Calculated properties

| Compound | System | Functional | Remark | Decadic logarithm of the uptake rate ratio r(W(110))/r(SiO2) at 250 °C |
|---|---|---|---|---|
| bare W(110) versus amorphous SiO2 with 4.1 OH per nm² | initial uptake of TaCl5 after the inhibitor (dimethylamino)trimethylsilane (100 Pa; a full layer wherever it stays), precursor at 10 Pa | transition-state theory on r2SCAN+rVV10 (no better than guessing on published processes) | this method missed its lab check on sticking probabilities; first steps on ideal surfaces, not a film's selectivity; one patch of a glass that a learned potential made; the slab has a lower form; this approach missed its lab check on selectivity; uptake on W(110) is rough | 13.6 |